Relaxed structures from a DFT study of interstitial H in amorphous In2O3 (in cells of 150 atoms)

They can include metastable forms and reference structures, such as a clean host or a free molecule. Learned potentials proposed many of the starting structures, and made any amorphous part.

A periodic cell (HIn60O90, charge +1), relaxed in HSE06:
151
Lattice="12.608 0 0 0 12.608 0 0 0 12.608" pbc="T T T"
In 7.464 9.285 0.18
O 11.108 7.316 0.289
O 4.16 11.249 0.407
O 2.264 3.106 0.469
O 9.494 0.14 0.618
In 11.955 5.376 0.638
In 11.056 1.566 0.836
O 6.786 0.777 0.88
O 4.101 5.404 0.934
In 6.003 6.402 1.073
O 8.237 6.712 1.126
O 2.883 8.161 1.088
O 12.037 3.314 1.521
O 9.068 9.581 1.494
In 10.625 11.049 1.549
In 4.57 3.304 1.554
In 8.543 4.626 1.629
In 4.506 9.438 1.648
O 6.484 10.281 1.714
O 12.067 12.575 1.657
O 1.731 10.959 1.754
O 9.405 2.661 1.897
O 1.202 5.65 1.887
In 1.031 9.008 1.894
In 5.323 12.317 1.94
In 10.029 7.73 2.054
O 6.47 4.477 2.172
In 8.306 0.94 2.338
In 1.398 3.473 2.338
O 11.037 5.807 2.528
O 4.429 1.523 2.633
In 3.188 6.446 2.587
O 5.186 7.607 2.642
O 11.643 9.213 2.576
O 4.307 10.899 3.147
In 0.943 12.219 3.123
O 3.233 4.123 3.204
In 7.923 10.45 3.207
O 9.544 11.852 3.235
In 10.806 3.703 3.267
O 1.426 1.62 3.442
O 1.595 7.818 3.544
O 6.942 12.449 3.487
O 8.928 4.774 3.727
In 0.221 6.169 3.728
O 9.41 8.14 4.015
O 0.09 4.064 4.109
In 6.791 4.366 4.329
O 7.744 2.478 4.446
O 12.239 11.162 4.447
In 3.423 1.491 4.454
O 10.849 1.958 4.485
O 3.924 6.477 4.699
In 5.654 7.92 4.699
In 11.328 9.1 4.776
O 6.864 9.751 4.767
O 2.272 12.09 4.89
O 7.04 6.326 5.101
In 9.401 6.351 5.12
In 10.551 12.286 5.123
In 0.358 2.252 5.233
O 11.518 6.942 5.185
In 4.114 11.042 5.165
In 6.811 0.839 5.308
O 5.205 3.48 5.338
In 3.322 4.574 5.352
O 3.993 9.006 5.52
O 4.828 0.385 5.571
O 1.49 5.86 5.588
In 2.283 7.829 5.598
In 9.34 2.647 5.768
O 9.955 10.317 5.823
O 2.414 2.664 5.853
O 8.832 0.471 6.019
O 10.276 4.577 6.161
O 0.625 9.165 6.185
In 0.831 11.375 6.233
O 12.286 0.563 6.302
In 7.977 9.905 6.514
In 12.373 5.384 6.679
O 6.33 8.394 6.86
O 0.08 3.323 7.02
O 7.369 4.453 7.162
In 6.898 6.477 7.299
O 9.021 6.652 7.342
O 4.164 10.998 7.33
O 6.614 1.418 7.394
In 5.655 3.333 7.456
O 3.777 4.421 7.499
O 2.764 7.93 7.843
In 4.581 9.059 7.795
O 7.16 11.411 7.846
O 9.459 2.453 7.867
In 5.106 0.063 8.004
O 12.027 7 7.985
In 2.129 3.079 8.129
In 9.297 4.61 8.132
In 8.586 0.442 8.163
In 11.578 2.008 8.201
O 1.204 10.966 8.203
O 8.746 9.267 8.325
O 10.713 0.16 8.445
In 0.763 8.854 8.365
O 3.305 1.195 8.549
O 1.389 5.133 8.518
In 10.229 7.939 8.534
In 3.268 6.049 8.748
O 5.379 6.591 8.764
O 0.744 1.807 9.263
O 11.112 4.109 9.289
O 11.486 9.498 9.396
In 1.73 12.521 9.436
O 5.527 3.098 9.476
O 5.531 9.368 9.699
In 7.576 10.237 9.659
In 12.472 5.776 9.8
In 11.025 11.489 9.971
O 5.324 0.092 10.13
O 8.49 4.799 10.071
O 8.863 11.99 10.087
O 0.87 7.721 10.219
O 10.591 6.919 10.335
O 2.702 3.445 10.358
In 4.189 1.868 10.595
In 5.793 7.392 10.644
O 3.508 6.59 10.836
O 2.91 10.188 10.824
In 9.978 3.374 10.922
O 0.279 11.856 10.907
In 6.733 3.747 10.963
O 7.919 8.227 10.993
In 4.859 10.929 11.09
O 8.243 2.257 11.181
O 2.469 0.674 11.347
In 1.067 2.424 11.356
In 11.759 8.538 11.353
O 11.583 2.147 11.539
In 8.892 6.409 11.534
O 0.601 4.976 11.615
In 2.432 8.285 11.561
O 6.968 10.914 11.563
O 6.643 5.72 11.742
In 7.899 0.267 11.799
In 2.823 4.847 11.943
O 10.967 10.496 12.046
H 11.863 10.904 11.989
O 5.106 3.012 12.169
In 1.909 11.392 12.329
O 9.865 4.737 12.545
O 0.781 9.299 12.45
O 5.572 8.248 12.571

A periodic cell (HIn60O90, charge +1), relaxed in r2SCAN:
151
Lattice="12.608 0 0 0 12.608 0 0 0 12.608" pbc="T T T"
In 7.552 9.3 0.104
O 11.158 7.266 0.29
O 9.557 0.148 0.431
O 4.164 11.251 0.363
O 2.38 3.135 0.481
In 11.988 5.337 0.611
O 6.817 0.763 0.784
In 11.128 1.54 0.834
O 4.159 5.418 0.927
O 2.898 8.149 1.042
In 6.063 6.413 1.061
O 8.285 6.68 1.103
In 10.648 10.985 1.295
In 4.596 3.292 1.513
O 12.086 3.294 1.529
O 9.071 9.515 1.526
In 8.577 4.585 1.595
In 4.539 9.437 1.591
O 6.517 10.314 1.626
O 12.13 12.493 1.553
O 1.82 10.919 1.782
O 9.461 2.622 1.867
O 1.242 5.638 1.866
In 1.048 8.986 1.876
In 5.355 12.302 1.876
O 6.5 4.455 2.145
In 10.065 7.692 2.052
In 8.342 0.893 2.226
In 1.437 3.463 2.336
O 11.06 5.765 2.521
O 4.475 1.504 2.602
In 3.225 6.457 2.568
O 5.213 7.616 2.614
O 11.669 9.19 2.578
O 4.334 10.893 3.111
O 9.588 11.85 3.074
In 0.956 12.19 3.093
O 3.274 4.084 3.199
In 7.955 10.421 3.15
In 10.835 3.677 3.269
O 1.421 1.601 3.429
O 6.976 12.425 3.42
O 1.631 7.806 3.531
O 8.95 4.733 3.709
In 0.247 6.152 3.706
O 9.422 8.12 4.021
O 0.117 4.038 4.12
In 6.81 4.334 4.302
In 3.457 1.508 4.416
O 7.772 2.436 4.387
O 10.885 1.879 4.465
O 12.242 11.228 4.466
O 3.967 6.459 4.676
In 5.67 7.901 4.673
O 6.835 9.753 4.695
In 11.346 9.092 4.762
O 2.245 12.117 4.898
In 10.495 12.28 4.998
O 7.067 6.302 5.073
In 9.417 6.318 5.104
In 4.074 11.025 5.121
In 6.796 0.811 5.227
In 0.369 2.2 5.242
O 11.54 6.908 5.179
O 5.209 3.411 5.289
In 3.332 4.563 5.322
O 3.997 8.991 5.491
O 4.825 0.352 5.554
O 1.524 5.85 5.561
In 2.284 7.828 5.593
In 9.343 2.605 5.736
O 9.935 10.335 5.745
O 2.432 2.632 5.845
O 8.81 0.415 6.025
O 10.302 4.513 6.132
O 0.612 9.179 6.153
In 0.809 11.4 6.256
In 7.956 9.901 6.43
O 12.157 0.577 6.511
In 12.404 5.394 6.664
O 6.324 8.37 6.817
O 0.142 3.347 6.981
O 7.421 4.397 7.076
O 6.581 1.419 7.33
In 6.927 6.452 7.273
O 9.053 6.614 7.321
O 4.019 10.984 7.305
In 5.658 3.341 7.41
O 3.803 4.439 7.454
In 4.572 9.066 7.749
O 7.021 11.364 7.739
O 9.507 2.331 7.831
O 2.752 7.929 7.825
In 5.058 0.023 7.929
O 12.048 7.012 7.967
In 8.348 0.507 8.137
In 2.183 3.093 8.105
In 9.327 4.573 8.093
In 11.649 2.05 8.168
O 8.729 9.236 8.219
O 1.165 10.992 8.218
In 0.76 8.873 8.363
O 3.352 1.202 8.529
O 1.406 5.146 8.497
In 10.239 7.948 8.511
In 3.289 6.05 8.738
O 5.414 6.534 8.741
O 11.143 4.094 9.24
O 0.845 1.874 9.258
O 11.49 9.533 9.319
O 5.587 3.095 9.426
In 1.757 12.532 9.457
In 7.558 10.184 9.567
O 10.934 0.798 9.679
O 5.507 9.357 9.659
In 12.49 5.792 9.795
O 8.835 11.952 9.818
O 8.518 4.78 10.024
O 5.424 0.096 10.07
O 0.856 7.734 10.226
O 2.823 3.521 10.329
O 10.609 6.91 10.312
In 11.02 11.394 10.259
H 11.424 1.2 10.456
In 4.261 1.868 10.56
In 5.798 7.386 10.62
O 3.552 6.649 10.811
O 2.891 10.237 10.768
In 10.009 3.326 10.868
In 6.774 3.759 10.927
O 7.922 8.202 10.901
O 8.26 2.219 11.048
In 4.86 10.947 11.043
O 0.341 11.917 10.95
O 2.558 0.715 11.344
In 1.199 2.487 11.348
In 11.711 8.579 11.368
In 8.915 6.393 11.503
In 2.419 8.332 11.529
O 7.008 10.909 11.478
O 11.717 2.25 11.592
O 0.664 4.943 11.59
In 7.899 0.248 11.661
O 6.684 5.72 11.721
In 2.888 4.909 11.933
O 10.515 10.236 11.914
O 5.184 3.004 12.14
In 1.851 11.402 12.343
O 0.753 9.346 12.446
O 9.894 4.691 12.501
O 5.63 8.261 12.549

A periodic cell (HIn60O90, charge +1), relaxed in HSE06:
151
Lattice="12.608 0 0 0 12.608 0 0 0 12.608" pbc="T T T"
In 7.561 9.299 0.076
O 4.185 11.238 0.342
O 9.583 0.15 0.411
O 11.295 7.29 0.36
O 2.357 3.135 0.487
In 12.016 5.331 0.639
O 6.843 0.716 0.74
In 11.141 1.543 0.849
O 4.138 5.392 0.988
In 6.065 6.391 1.056
O 8.305 6.658 1.083
O 2.896 8.181 1.05
In 10.649 10.979 1.304
In 4.602 3.267 1.5
O 9.067 9.493 1.511
O 12.094 3.292 1.552
In 8.601 4.583 1.611
In 4.57 9.44 1.565
O 6.535 10.325 1.583
O 12.091 12.505 1.611
O 1.793 10.957 1.761
In 5.371 12.287 1.85
O 9.466 2.608 1.886
O 1.31 5.593 1.95
In 1.024 9.031 1.868
In 10.088 7.686 2.041
O 6.522 4.457 2.14
In 8.352 0.867 2.168
In 1.442 3.431 2.36
O 4.525 1.47 2.531
O 11.094 5.754 2.53
In 3.207 6.567 2.527
O 5.241 7.632 2.588
O 11.656 9.237 2.577
O 9.565 11.838 3.048
In 7.938 10.431 3.116
O 4.381 10.867 3.093
In 0.941 12.184 3.121
In 10.851 3.668 3.285
O 3.298 3.783 3.297
O 6.993 12.447 3.398
O 1.419 1.578 3.472
O 1.572 7.843 3.523
O 8.972 4.733 3.707
In 0.256 6.138 3.731
O 9.479 8.062 4.013
O 0.121 4.029 4.144
In 3.507 1.695 4.339
In 6.805 4.357 4.295
O 10.884 1.882 4.486
O 7.743 2.485 4.457
O 12.195 11.236 4.486
O 3.93 6.44 4.564
In 5.658 7.902 4.653
O 6.9 9.684 4.659
In 11.327 9.088 4.757
O 2.18 12.026 4.9
In 10.456 12.275 4.968
O 7.052 6.299 5.082
In 9.436 6.297 5.122
In 4.024 11.06 5.077
In 6.767 0.829 5.196
O 11.556 6.885 5.204
In 0.387 2.2 5.277
O 5.208 3.476 5.316
In 3.318 4.595 5.34
O 3.979 8.993 5.45
O 4.778 0.409 5.459
O 1.533 5.886 5.588
In 2.25 7.873 5.576
In 9.348 2.6 5.742
O 9.908 10.329 5.719
O 2.43 2.66 5.882
O 8.791 0.423 5.994
O 10.27 4.507 6.157
O 0.574 9.174 6.172
In 0.763 11.399 6.268
In 7.954 9.884 6.416
O 12.17 0.6 6.539
In 12.408 5.411 6.686
O 6.293 8.366 6.791
O 0.118 3.371 6.998
O 7.393 4.431 7.158
O 4.074 10.997 7.239
O 6.545 1.407 7.304
In 6.926 6.474 7.281
O 9.048 6.61 7.341
In 5.651 3.355 7.419
O 3.8 4.467 7.472
In 4.567 9.084 7.725
O 7.04 11.358 7.704
O 9.501 2.313 7.832
O 2.754 7.95 7.814
In 5.023 0.048 7.908
O 12.018 6.997 8.005
In 8.327 0.497 8.088
In 2.177 3.115 8.111
In 9.311 4.564 8.11
In 11.641 2.058 8.179
O 8.704 9.207 8.214
O 1.18 10.992 8.217
In 0.74 8.88 8.369
O 3.327 1.207 8.527
O 1.409 5.161 8.527
In 10.216 7.935 8.558
In 3.283 6.081 8.742
O 5.408 6.557 8.75
O 0.839 1.897 9.262
O 11.122 4.101 9.267
O 11.475 9.53 9.326
O 5.598 3.056 9.426
In 1.731 12.559 9.441
In 7.549 10.211 9.525
O 5.514 9.363 9.633
O 10.967 0.783 9.69
In 12.489 5.797 9.817
O 8.833 11.976 9.784
O 5.378 0.074 10.033
O 8.517 4.769 10.047
O 0.849 7.75 10.22
O 2.818 3.51 10.347
In 11.044 11.39 10.266
O 10.601 6.927 10.371
H 11.438 1.193 10.464
In 4.252 1.858 10.55
In 5.807 7.395 10.614
O 3.532 6.633 10.83
O 2.921 10.203 10.784
In 10.018 3.337 10.9
In 6.768 3.74 10.925
O 7.914 8.176 10.903
O 0.367 11.899 10.941
In 4.874 10.937 11.026
O 8.275 2.237 11.095
O 2.554 0.712 11.33
In 1.207 2.476 11.354
In 11.724 8.578 11.389
O 7.031 10.903 11.44
In 8.877 6.364 11.5
In 2.415 8.322 11.525
In 7.945 0.24 11.635
O 11.728 2.254 11.613
O 0.674 4.981 11.615
O 6.654 5.702 11.717
In 2.897 4.889 11.945
O 10.552 10.246 11.923
O 5.167 3.005 12.128
In 1.886 11.39 12.32
O 0.778 9.348 12.438
O 9.915 4.705 12.518
O 5.645 8.243 12.543

A periodic cell (HIn60O90, charge +1), relaxed in r2SCAN:
151
Lattice="12.608 0 0 0 12.608 0 0 0 12.608" pbc="T T T"
O 9.74 0.124 0.085
In 7.492 9.299 0.207
O 11.087 7.324 0.259
O 2.299 3.096 0.474
O 4.159 11.258 0.45
In 11.961 5.409 0.631
In 11.068 1.578 0.848
O 4.114 5.387 0.921
O 6.886 0.761 1.028
In 6.011 6.411 1.078
O 8.244 6.718 1.129
O 2.87 8.143 1.059
In 10.63 11.017 1.296
In 4.569 3.279 1.538
O 12.049 3.319 1.495
In 8.544 4.613 1.582
O 9.067 9.578 1.564
O 12.104 12.534 1.59
In 4.493 9.433 1.658
O 6.486 10.278 1.764
O 1.8 10.913 1.822
O 9.425 2.629 1.867
O 1.208 5.64 1.879
In 1.035 8.978 1.901
In 5.351 12.269 2.003
In 10.038 7.721 2.052
O 6.477 4.449 2.162
In 1.406 3.462 2.337
O 11.038 5.796 2.539
In 8.246 1.066 2.58
In 3.204 6.424 2.59
O 11.656 9.178 2.576
O 4.464 1.501 2.656
O 5.165 7.588 2.652
O 9.558 11.971 3.033
In 0.951 12.202 3.119
O 3.248 4.117 3.209
In 7.981 10.443 3.238
O 4.292 10.873 3.199
In 10.811 3.701 3.262
O 1.424 1.61 3.441
O 1.642 7.785 3.546
O 6.935 12.382 3.614
O 8.918 4.726 3.706
In 0.23 6.159 3.741
O 9.389 8.122 4.014
O 0.096 4.042 4.114
In 6.798 4.321 4.316
O 7.769 2.388 4.407
O 12.24 11.172 4.445
In 3.447 1.473 4.475
O 10.849 1.92 4.456
O 3.962 6.451 4.736
In 5.677 7.904 4.705
In 11.332 9.084 4.755
O 6.847 9.734 4.764
O 2.272 12.111 4.915
In 10.533 12.294 4.989
O 7.048 6.285 5.094
In 9.401 6.324 5.097
In 0.363 2.227 5.241
O 11.518 6.929 5.193
In 4.118 11.036 5.22
O 5.221 3.405 5.327
In 6.815 0.785 5.415
In 3.335 4.546 5.358
O 1.502 5.824 5.584
In 2.323 7.794 5.594
O 4.022 8.99 5.559
O 4.817 0.384 5.662
O 9.882 10.344 5.678
In 9.36 2.628 5.798
O 2.414 2.639 5.872
O 8.889 0.467 6.051
O 10.301 4.544 6.131
O 0.647 9.155 6.129
In 0.828 11.368 6.243
O 12.226 0.542 6.359
In 7.952 9.884 6.518
In 12.405 5.328 6.709
O 6.366 8.349 6.878
O 0.076 3.261 7.049
O 7.439 4.369 7.096
In 6.903 6.406 7.296
O 9.024 6.631 7.303
O 4.163 10.98 7.388
O 6.674 1.418 7.454
In 5.673 3.302 7.457
O 3.797 4.393 7.49
O 2.79 7.882 7.84
In 4.612 9.032 7.808
O 7.14 11.398 7.823
O 9.566 2.397 7.911
O 12.055 6.989 7.955
In 5.16 0.029 8.069
In 2.146 3.048 8.144
In 9.357 4.593 8.128
In 8.65 0.403 8.198
In 11.648 1.788 8.172
O 1.287 10.928 8.185
In 0.848 8.813 8.298
O 8.797 9.329 8.324
In 10.232 7.927 8.444
O 1.392 5.127 8.517
O 3.373 1.171 8.596
O 10.786 0.007 8.775
In 3.296 6.001 8.769
O 5.398 6.556 8.775
H 11.331 10.443 8.774
O 11.555 9.548 9.087
O 0.808 1.752 9.261
O 11.138 4.205 9.312
O 5.521 3.163 9.482
In 1.771 12.433 9.494
O 5.528 9.385 9.716
In 7.616 10.249 9.713
In 12.477 5.841 9.813
O 8.499 4.867 10.039
O 8.643 12.147 10.102
O 5.444 0.133 10.22
O 0.81 7.816 10.221
O 10.61 7.057 10.304
O 2.719 3.471 10.366
In 4.219 1.884 10.609
In 5.794 7.418 10.656
O 3.492 6.634 10.834
O 2.865 10.278 10.81
In 10.819 12.123 10.815
In 10.002 3.388 10.895
In 6.746 3.815 10.956
O 7.899 8.251 10.979
O 0.302 11.975 11.02
In 4.844 10.946 11.124
O 8.235 2.352 11.253
In 11.696 8.7 11.349
O 2.545 0.679 11.377
In 1.104 2.363 11.352
O 11.585 2.066 11.473
In 8.947 6.469 11.523
In 2.397 8.345 11.544
O 0.61 5.004 11.615
O 6.94 10.912 11.623
In 7.713 0.367 11.793
O 6.654 5.755 11.753
O 10.537 10.307 11.876
In 2.781 4.89 11.956
O 5.198 2.943 12.193
In 1.826 11.424 12.401
O 9.893 4.75 12.526
O 0.746 9.365 12.471
O 5.573 8.269 12.596

A periodic cell (HIn60O90, charge +1), relaxed in HSE06:
151
Lattice="12.608 0 0 0 12.608 0 0 0 12.608" pbc="T T T"
O 9.783 0.122 0.044
In 7.491 9.303 0.188
O 11.078 7.32 0.281
O 4.171 11.248 0.443
O 2.256 3.097 0.47
In 11.964 5.415 0.657
In 11.068 1.589 0.853
O 4.099 5.374 0.921
O 6.923 0.716 1.031
In 6.006 6.398 1.065
O 8.242 6.701 1.128
O 2.875 8.152 1.075
In 10.619 11.02 1.298
In 4.559 3.278 1.534
O 12.042 3.325 1.52
In 8.556 4.62 1.6
In 4.511 9.422 1.646
O 9.057 9.58 1.561
O 12.047 12.547 1.633
O 6.485 10.286 1.733
O 1.76 10.944 1.799
O 9.423 2.62 1.879
O 1.218 5.627 1.92
In 1.042 8.998 1.914
In 5.343 12.27 1.986
In 10.037 7.725 2.058
O 6.488 4.446 2.162
In 1.403 3.46 2.347
In 8.233 1.081 2.602
O 4.452 1.493 2.636
O 11.051 5.796 2.553
In 3.199 6.43 2.579
O 5.18 7.579 2.639
O 11.659 9.192 2.58
O 9.528 11.976 3.033
In 0.917 12.208 3.114
O 3.253 4.072 3.208
In 7.946 10.479 3.205
O 4.313 10.86 3.182
In 10.82 3.699 3.269
O 1.405 1.603 3.447
O 1.622 7.79 3.545
O 6.919 12.399 3.62
O 8.931 4.719 3.713
In 0.235 6.152 3.759
O 9.438 8.079 4.024
O 0.094 4.039 4.127
In 6.802 4.335 4.306
In 3.42 1.465 4.447
O 7.764 2.399 4.427
O 10.848 1.927 4.47
O 12.226 11.188 4.454
O 3.943 6.444 4.694
In 5.681 7.893 4.691
O 6.912 9.679 4.736
In 11.328 9.074 4.751
O 2.259 12.091 4.895
In 10.516 12.287 4.986
O 7.051 6.277 5.104
In 9.425 6.306 5.115
O 11.54 6.916 5.213
In 4.101 11.033 5.193
In 0.367 2.239 5.253
In 6.798 0.8 5.418
O 5.245 3.462 5.354
In 3.343 4.544 5.353
O 4.024 8.985 5.528
O 4.801 0.387 5.616
O 1.513 5.83 5.6
In 2.323 7.8 5.578
O 9.9 10.337 5.691
In 9.368 2.627 5.801
O 2.421 2.644 5.852
O 8.885 0.475 6.045
O 0.653 9.164 6.13
O 10.288 4.536 6.153
In 0.822 11.373 6.234
O 12.236 0.552 6.359
In 7.964 9.877 6.506
In 12.417 5.34 6.724
O 6.353 8.349 6.855
O 0.085 3.273 7.061
O 7.426 4.398 7.174
In 6.916 6.428 7.301
O 9.034 6.627 7.315
O 4.204 10.976 7.343
O 6.639 1.419 7.442
In 5.671 3.324 7.475
O 3.786 4.397 7.502
O 2.796 7.899 7.826
In 4.619 9.035 7.794
O 7.171 11.403 7.793
O 9.574 2.391 7.904
In 5.129 0.041 8.048
O 12.045 6.982 7.97
In 9.352 4.591 8.149
In 8.653 0.405 8.187
In 11.652 1.782 8.157
In 2.14 3.066 8.161
O 1.305 10.945 8.171
In 0.843 8.829 8.29
O 8.757 9.287 8.325
O 1.4 5.139 8.544
In 10.226 7.924 8.465
O 3.351 1.184 8.581
H 11.306 10.438 8.713
O 10.784 0.02 8.787
In 3.296 6.026 8.759
O 5.399 6.578 8.775
O 11.542 9.558 9.041
O 0.796 1.756 9.258
O 11.124 4.231 9.335
O 5.528 3.147 9.496
In 1.758 12.455 9.474
O 5.536 9.385 9.702
In 7.598 10.27 9.68
In 12.479 5.859 9.82
O 8.508 4.86 10.071
O 8.638 12.15 10.085
O 5.384 0.1 10.175
O 0.8 7.853 10.205
O 10.607 7.076 10.325
O 2.699 3.444 10.389
In 4.221 1.874 10.602
In 5.813 7.419 10.651
O 3.469 6.619 10.831
O 2.887 10.232 10.839
In 10.838 12.085 10.798
In 10.011 3.403 10.916
In 6.746 3.798 10.97
O 7.897 8.23 10.996
O 0.317 11.997 11.025
In 4.85 10.934 11.12
O 8.249 2.353 11.265
O 2.559 0.655 11.357
In 1.121 2.305 11.362
In 11.703 8.675 11.377
O 11.616 2.123 11.511
In 8.948 6.46 11.536
O 0.621 5.135 11.646
In 2.389 8.316 11.551
O 6.951 10.913 11.598
O 6.628 5.739 11.748
In 7.774 0.36 11.807
O 10.579 10.301 11.884
In 2.756 4.883 11.953
O 5.197 2.91 12.202
In 1.847 11.392 12.375
O 9.897 4.752 12.547
O 0.757 9.333 12.483
O 5.583 8.258 12.588

A periodic cell (HIn60O90, charge -1), relaxed in r2SCAN:
151
Lattice="12.608 0 0 0 12.608 0 0 0 12.608" pbc="T T T"
O 10.936 7.281 0.207
In 7.49 9.291 0.188
O 2.128 3.083 0.412
O 4.16 11.24 0.415
O 9.462 0.174 0.53
In 12.127 5.478 0.586
In 11.045 1.587 0.806
O 6.75 0.863 0.859
O 4.124 5.376 1.072
In 6.004 6.429 1.113
O 8.177 6.742 1.216
O 2.853 8.149 1.155
In 10.617 11.036 1.289
O 12.039 3.36 1.461
O 9.069 9.561 1.526
O 12.091 12.556 1.547
In 4.665 3.275 1.642
In 8.479 4.602 1.646
In 4.496 9.447 1.619
O 6.506 10.3 1.734
O 1.766 10.919 1.757
O 9.421 2.643 1.909
In 1.003 9.001 1.946
In 5.362 12.267 1.927
O 1.282 5.596 2.07
In 10.014 7.702 2.062
In 8.327 0.913 2.304
In 1.395 3.434 2.341
O 6.451 4.444 2.252
O 11.113 5.83 2.488
O 4.462 1.443 2.599
In 3.176 6.528 2.613
O 11.617 9.162 2.571
O 5.181 7.646 2.671
O 9.602 11.849 3.129
In 0.935 12.203 3.076
In 10.821 3.722 3.223
In 7.997 10.412 3.221
O 4.3 10.879 3.154
O 3.26 3.807 3.304
O 1.382 1.59 3.436
O 6.979 12.434 3.477
O 1.561 7.843 3.619
O 8.953 4.784 3.728
In 0.213 6.149 3.809
O 9.357 8.169 4.022
O 0.08 4.027 4.136
In 3.435 1.564 4.408
O 10.853 1.927 4.434
O 7.748 2.474 4.431
In 6.806 4.367 4.415
O 12.241 11.149 4.406
O 3.903 6.433 4.682
In 5.65 7.958 4.705
In 11.318 9.105 4.755
O 6.818 9.821 4.76
O 2.262 12.102 4.872
In 10.544 12.291 5.037
O 7.041 6.355 5.084
In 9.401 6.363 5.122
O 11.489 6.961 5.209
In 4.103 11.059 5.166
In 6.813 0.828 5.297
In 0.345 2.217 5.252
O 5.186 3.447 5.36
In 3.288 4.545 5.373
O 3.963 9.004 5.521
O 4.82 0.409 5.564
In 2.257 7.821 5.646
In 9.364 2.63 5.741
O 1.472 5.831 5.66
O 9.926 10.335 5.784
O 2.398 2.626 5.899
O 8.837 0.447 6.001
O 10.3 4.559 6.144
O 0.584 9.175 6.172
In 0.815 11.38 6.204
O 12.23 0.535 6.314
In 7.95 9.926 6.502
In 12.358 5.343 6.785
O 6.309 8.403 6.821
O 0.099 3.285 7.052
O 7.375 4.44 7.067
In 6.921 6.494 7.293
O 9.035 6.653 7.303
O 4.163 11 7.336
O 6.639 1.435 7.394
In 5.652 3.327 7.467
O 3.759 4.414 7.519
O 9.441 2.437 7.836
O 2.756 7.907 7.831
In 4.566 9.047 7.798
O 7.134 11.419 7.825
In 5.168 0.039 8.009
O 12.03 6.992 7.994
In 9.299 4.604 8.11
O 1.323 10.946 8.141
In 8.611 0.441 8.163
In 2.122 3.065 8.158
In 11.564 2.01 8.274
O 8.657 9.21 8.304
In 0.721 8.903 8.35
O 3.382 1.195 8.546
In 10.244 7.983 8.485
O 10.734 0.159 8.576
O 1.366 5.133 8.627
O 5.411 6.58 8.724
In 3.277 6.048 8.768
O 0.786 1.736 9.244
O 11.114 4.081 9.209
O 11.448 9.591 9.283
In 1.812 12.473 9.389
O 5.539 3.131 9.499
O 5.536 9.37 9.677
In 7.583 10.238 9.687
O 8.487 4.862 10.029
In 12.509 5.848 9.962
O 0.787 7.853 10.145
O 8.751 12.044 10.058
O 5.385 0.073 10.163
In 11.007 11.529 10.181
O 10.573 6.966 10.282
O 2.654 3.382 10.367
In 4.223 1.85 10.588
In 5.777 7.394 10.649
O 3.688 6.572 10.804
In 10.023 3.446 10.932
O 2.898 9.98 10.907
O 0.356 11.918 10.884
In 6.771 3.809 10.968
O 7.893 8.227 10.986
In 4.803 10.873 11.091
O 8.248 2.303 11.154
O 2.594 0.567 11.325
In 11.635 8.655 11.335
In 1.105 2.162 11.372
O 11.579 2.067 11.471
H 11.862 4.72 11.456
In 8.948 6.463 11.578
In 2.263 7.995 11.65
O 6.924 10.905 11.59
In 7.805 0.306 11.745
O 6.643 5.74 11.783
O 1.231 5.97 11.914
O 10.555 10.372 11.884
In 3.014 4.765 11.951
O 4.992 3.164 12.162
In 1.814 11.23 12.288
O 0.68 9.245 12.505
O 9.66 4.706 12.573
O 5.571 8.265 12.602
